Calculated properties

BeCd2Se3 (space group Cc) | r²SCAN | mean distance between the beryllium site and the 4 closest atoms: 2.265 Å